Computed values

Compound, System, Method, Remark, Work function (WF) of the surface with the adsorbed species [eV]
Mo(110) (clean surface), "reacted H2 (split into 2 × H (on Mo)), at a coverage of 0.89/nm²", r2SCAN on r2SCAN+rVV10 geometries, other products may be lower, 4.60
"Ir(111)-(2×2)-O (θ = 1/4, fcc sites)", "intact adsorbed benzene, at a coverage of 0.98/nm²", r2SCAN on r2SCAN+rVV10 geometries, a bond of the surface opens, 4.72
Ru(0001) slab with an ordered (2×2) overlayer of O adatoms in threefold hcp positions (¼ monolayer), "adsorbed product of the step RuCp2 → Ru(C5H5)* + C5H5*, at a coverage of 0.99/nm²", r2SCAN on r2SCAN+rVV10 geometries, the product may have lower forms, 3.92
"bare, unpassivated (110) NiAl", "reacted Cl2 (split into 2 × Cl (on Al and Ni)), at a coverage of 1.08/nm²", r2SCAN on r2SCAN+rVV10 geometries, other products may be lower, 4.81
bare RuAl(110), "reacted thiophene (rearranged), coverage 1.00 per nm²", r2SCAN on r2SCAN+rVV10 geometries, other products may be lower, 4.16
"bare, unpassivated (100) TiN", "intact adsorbed NH2, at a coverage of 0.86/nm²", r2SCAN on r2SCAN+rVV10 geometries, -, 2.78
"bare NiSi(010), in the setting Pnma, whose b is the shortest axis", "reacted WCl6 (split into Cl4W (on Ni and Si) and 2 × Cl (on Si)), coverage 0.89 per nm²", r2SCAN on r2SCAN+rVV10 geometries, "the thin slab distorts; the surface is metastable, as it has a lower form; other products may be lower", 5.29